Task: estimate the r2SCAN result for rhombohedral magnesium selenide [R3m, rhombohedral] (+3% uniaxial strain parallel to [1-100]).
Answer: volume 26.5 Å³ per atom

Q: What does r2SCAN give for monoclinic HfW [P21/m, monoclinic]?
A: The volume is 18.4 Å³ per atom.

Task: estimate the PET-OMat-S (machine-learned potential) result for HfTi2Cu3 [P-3m1].
Answer: volume 15.4 Å³ per atom

Q: What does r2SCAN give for tetragonal Ga2AlAsSb2 [I-4m2, tetragonal]?
A: The volume is 21.8 Å³ per atom.

Task: estimate the HSE06 result for tetragonal Sc3AgIn2 [P4/mmm, tetragonal].
Answer: volume 21.7 Å³ per atom

Task: estimate the MACE-MPA-0+D3(BJ) (machine-learned potential) result for Sc2GaN3 [I4/mmm] (+2% biaxial strain in the (001) plane).
Answer: volume 11.0 Å³ per atom

Q: What does PET-OMat-S (machine-learned potential) give for tetragonal BaCaSn [P4/nmm, tetragonal]?
A: The volume is 39.4 Å³ per atom.

Q: What does PBEsol give for monoclinic Ca4PBiCl2 [P2/m, monoclinic]?
A: The volume is 27.3 Å³ per atom.

Q: What does HSE06 give for monoclinic Sr2Ag4AlPbGe2 [C2, monoclinic]?
A: The volume is 23.2 Å³ per atom.

Task: estimate the PET-MAD-S 1.6 (machine-learned potential) result for tetragonal WMo3 [P4/nmm, tetragonal].
Answer: volume 15.9 Å³ per atom

Q: What does vdW-DF-C09 give for cubic Pt6AuSb [Fm-3m, cubic]?
A: The volume is 16.1 Å³ per atom.

Q: What does LDA give for orthorhombic Pb4GeSn3 [Amm2, orthorhombic]?
A: The volume is 33.6 Å³ per atom.